| compound | system | method | remark | ground-state Bader charge of Hf [e] | Bader charge of Hf with the core hole (hole charge included) [e] |
|---|---|---|---|---|---|
| bare monoclinic HfO2(001) | surface Hf atom (bonded to 4 O, and to 2 Cl of the adsorbate; 0.8 Å below the adsorbate-free surface's top heavy atom) beside intact adsorbed HfCl4, coverage 0.95 per nm² | r2SCAN on r2SCAN+rVV10 geometries | the surface is metastable, as it has a lower form; partly dissociated, with a bond stretched by over 18%; a bond of the surface opens | 2.54 | 2.65 |